DFT results

PbSe2 (I4/mcm)
functional: r2SCAN+rVV10
formation energy: -0.4 eV per atom